{"formula": "Si", "sg": "Fd-3m", "case": "Mo substituting for Si at the 90° Shockley partial, Burgers vector 1/6⟨112⟩, line along ⟨110⟩, glide plane (111), core structure: glide set, with the single-period reconstruction, one defect per 15.4 Å of line", "xc": "dielectric-dependent r2SCAN hybrid on r2SCAN geometries", "remark": "the same calculation in r2SCAN missed its lab check", "binding energy to the dislocation (positive if they attract, Fermi level at mid-gap, charge -1 at the core and 0 in the bulk) [eV]": 1.01}